DFT results

Compound; Case; Functional; Remark; Total spin moment in charge state +3 [μ_B]; Hirshfeld spin moment of the N atom carrying the most spin, charge state +3 [μ_B]
V_O with 2 N substituting for 2 adjacent O, near the amorphous HfO2/amorphous InGa3Zn2O8 interface; z = 0.2 Å into amorphous HfO2, with z = 0 at interface 1; HSE06; "one site in one model; the defect moves or rebonds away from this site"; 1; 0.59